Simulation summary

ωB97M-V/SMD//B3LYP-D4 run on reaction H2O + SiH3(GeH3) → GeH3(OH) + SiH4 in aqueous solution, un-ionized molecules at 1 M in pure water, without explicit solvation (remark: checked against only a few measurements) finished: free energy of reaction ΔGr (T = 25 °C) = -11.3 kJ/mol, reaction electronic energy = 4.8 kJ/mol
DLPNO-CCSD(T)/CBS//B3LYP-D4 plus ωB97M-V/SMD solvation run on reaction between NH2OH and Zn(OH)(OZn(OH)(H2O)2)(H2O)2 in water yielding Zn(OH)(ONH2)(H2O)2 and Zn(OH)2(H2O)2, un-ionized molecules at 1 M in pure water, without explicit solvation (remark: checked against only a few measurements) finished: free energy of reaction ΔGr (T = 25 °C) = 43.3 kJ/mol
PBE0-D3(BJ)/SMD//B3LYP-D4 run on the aqueous reaction H2O2 + SiH2(OH)(PH2) → H2O + SiH2(OH)(OPH2), undissociated molecules at 1 mol/L in pure water, no explicit solvent (remark: checked against only a few measurements) finished: free energy of reaction ΔGr (T = 25 °C) = -376.8 kJ/mol
LC-ωPBE-D3(BJ)/SMD//B3LYP-D4 run on the aqueous reaction H3PO4 + SiH(OH)2(OSiH3) → P(O)(OH)2(OSiH(OH)2) + SiH3(OH), undissociated molecules at 1 mol/L in pure water, no explicit solvent (remark: checked against only a few measurements) finished: free energy of reaction ΔGr (T = 25 °C) = 11.7 kJ/mol
LC-ωPBE-D3(BJ)/SMD//B3LYP-D4 run on the aqueous reaction HF + Si(OH)3(OSiF2(OSi(OH)3)) → Si(OH)4 + Si(OH)3(OSiF3), undissociated molecules at 1 mol/L in pure water, no explicit solvent (remark: checked against only a few measurements; the continuum hydrates HF too weakly) finished: free energy of reaction ΔGr (T = 25 °C) = -13.8 kJ/mol
LC-ωPBE-D3(BJ)/SMD//B3LYP-D4 run on solution-phase reaction Sn(OH)3(NHSn(OH)3) + H3PO4 = Sn(OH)3(OP(O)(OH)2) + Sn(OH)3(NH2) (as written, in water), un-ionized molecules at 1 M in pure water, without explicit solvation (remark: checked against only a few measurements) finished: free energy of reaction ΔGr (T = 25 °C) = -21.5 kJ/mol
DLPNO-CCSD(T)/CBS//B3LYP-D4 plus ωB97M-V/SMD solvation run on the aqueous reaction Si(CH3)3(OSiH3) + H3PO4 → Si(CH3)3(OP(O)(OH)2) + SiH3(OH), undissociated molecules at 1 mol/L in pure water, no explicit solvent (remark: checked against only a few measurements) finished: free energy of reaction ΔGr (T = 25 °C) = -1.2 kJ/mol
r2SCAN-D4/SMD//B3LYP-D4 run on transformation of Hf(OH)3(OHf(OH)3) into Hf(OH)3(OOH) and Hf(OH)4 by reaction with H2O2 under aqueous conditions, un-ionized molecules at 1 M in pure water, without explicit solvation (remark: checked against only a few measurements) finished: free energy of reaction ΔGr (T = 25 °C) = -0.2 kJ/mol
r2SCAN-D4/SMD//B3LYP-D4 run on reaction H2O2 + Si(OH)3(SiH3) → Si(OH)3(OOH) + SiH4 in aqueous solution, un-ionized molecules at 1 M in pure water, without explicit solvation (remark: checked against only a few measurements) finished: free energy of reaction ΔGr (T = 25 °C) = -102.7 kJ/mol
r2SCAN-D4/SMD//B3LYP-D4 run on reaction HF + SiH(SiH3)2(OSiH3) → SiHF(SiH3)(OSiH3) + SiH4 in aqueous solution, un-ionized molecules at 1 M in pure water, without explicit solvation (remark: checked against only a few measurements; the continuum hydrates HF too weakly) finished: free energy of reaction ΔGr (T = 25 °C) = -135.6 kJ/mol
ωB97M-V/C-PCM//B3LYP-D4 run on reaction Si(OH)2(NH2)2 + H2O → NH3 + Si(OH)3(NH2) in aqueous solution, un-ionized molecules at 1 M in pure water, without explicit solvation (remark: checked against only a few measurements) finished: free energy of reaction ΔGr (T = 25 °C) = -53.0 kJ/mol
PBE0-D3(BJ)/SMD//B3LYP-D4 run on aqueous reaction HF + H9N3O2Si3 (SMILES O[Si]1(O)N[SiH2]N[SiH2]N1) → SiF(OH)2(NHSiH2NHSiH2NH2), un-ionized molecules at 1 M in pure water, without explicit solvation (remark: checked against only a few measurements; the continuum hydrates HF too weakly) finished: free energy of reaction ΔGr (T = 25 °C) = -71.3 kJ/mol
ωB97M-V/SMD//B3LYP-D4 run on reaction NH2OH + Si(OH)3(NH2) → NH3 + Si(OH)3(ONH2) in aqueous solution, un-ionized molecules at 1 M in pure water, without explicit solvation (remark: checked against only a few measurements) finished: free energy of reaction ΔGr (T = 25 °C) = -30.4 kJ/mol, reaction electronic energy = -32.9 kJ/mol
ωB97M-V/C-PCM//B3LYP-D4 run on reaction H2O + InCl2(SbH2)(H2O) → InCl2(OH)(H2O) + SbH3 in aqueous solution, un-ionized molecules at 1 M in pure water, without explicit solvation (remark: checked against only a few measurements) finished: free energy of reaction ΔGr (T = 25 °C) = 66.0 kJ/mol
r2SCAN-D4/SMD//B3LYP-D4 run on transformation of SiF3(OAs(OH)2) into As(OH)3 and SiF3(OH) by reaction with H2O under aqueous conditions, un-ionized molecules at 1 M in pure water, without explicit solvation (remark: checked against only a few measurements) finished: free energy of reaction ΔGr (T = 25 °C) = -6.4 kJ/mol
ωB97M-V/SMD//B3LYP-D4 run on reaction HCl + GeF(OH)3 → HF + GeCl(OH)3 in aqueous solution, un-ionized molecules at 1 M in pure water, without explicit solvation (remark: checked against only a few measurements; the continuum hydrates HF too weakly) finished: free energy of reaction ΔGr (T = 25 °C) = -4.4 kJ/mol, reaction electronic energy = -11.5 kJ/mol
ωB97M-V/SMD//B3LYP-D4 run on reaction CH3C(O)OOH + Si(OH)3(CH3) → CH3COOH + Si(OH)3(OCH3) in aqueous solution, un-ionized molecules at 1 M in pure water, without explicit solvation (remark: checked against only a few measurements) finished: free energy of reaction ΔGr (T = 25 °C) = -330.1 kJ/mol, reaction electronic energy = -338.8 kJ/mol
DLPNO-CCSD(T)/CBS//B3LYP-D4 plus ωB97M-V/SMD solvation run on reaction HF + S(GeH3)(GeH2OH) → GeH2F(OH) + SH(GeH3) in aqueous solution, un-ionized molecules at 1 M in pure water, without explicit solvation (remark: checked against only a few measurements; the continuum hydrates HF too weakly) finished: free energy of reaction ΔGr (T = 25 °C) = -16.2 kJ/mol
PBE0-D3(BJ)/SMD//B3LYP-D4 run on H3PO4 + Si(OH)(SiH3)3 → Si(OH)(SiH3)2(OP(O)(OH)2) + SiH4 in water, un-ionized molecules at 1 M in pure water, without explicit solvation (remark: checked against only a few measurements) finished: free energy of reaction ΔGr (T = 25 °C) = -74.3 kJ/mol
r2SCAN-D4/SMD//B3LYP-D4 run on the aqueous reaction H2O2 + H16Si10 (SMILES [SiH2]1[SiH]2[SiH2][SiH]3[SiH2][SiH]1[SiH2][SiH]([SiH2]2)[SiH2]3) → H2O + H16OSi10 (SMILES O1[SiH2][SiH]2[SiH2][SiH]3[SiH2][SiH]1[SiH2][SiH]([SiH2]2)[SiH2]3), undissociated molecules at 1 mol/L in pure water, no explicit solvent (remark: checked against only a few measurements) finished: free energy of reaction ΔGr (T = 25 °C) = -453.0 kJ/mol
ωB97M-V/C-PCM//B3LYP-D4 run on the aqueous reaction H2O2 + H10Si5 (SMILES [SiH2]1[SiH2][SiH2][SiH2][SiH2]1) → H2O + H10OSi5 (SMILES O1[SiH2][SiH2][SiH2][SiH2][SiH2]1), undissociated molecules at 1 mol/L in pure water, no explicit solvent (remark: checked against only a few measurements) finished: free energy of reaction ΔGr (T = 25 °C) = -489.5 kJ/mol
DLPNO-CCSD(T)/CBS//B3LYP-D4 plus ωB97M-V/SMD solvation run on aqueous reaction Si(OH)2(OSiH3)(CH=CH2) + H2O → Si(OH)3(CH=CH2) + SiH3(OH), un-ionized molecules at 1 M in pure water, without explicit solvation (remark: checked against only a few measurements) finished: free energy of reaction ΔGr (T = 25 °C) = 7.3 kJ/mol
DLPNO-CCSD(T)/CBS//B3LYP-D4 plus ωB97M-V/SMD solvation run on reaction CH3C(O)OOH + GeH(GeH3)(SiH3)2 → CH3COOH + GeH(SiH3)2(OGeH3) in aqueous solution, un-ionized molecules at 1 M in pure water, without explicit solvation (remark: checked against only a few measurements) finished: free energy of reaction ΔGr (T = 25 °C) = -335.2 kJ/mol
ωB97M-V/C-PCM//B3LYP-D4 run on transformation of Hf(OH)3(OAl(OH)2(H2O)) into Hf(OH)3(OOH) and Al(OH)3(H2O) by reaction with H2O2 under aqueous conditions, un-ionized molecules at 1 M in pure water, without explicit solvation (remark: checked against only a few measurements) finished: free energy of reaction ΔGr (T = 25 °C) = 12.5 kJ/mol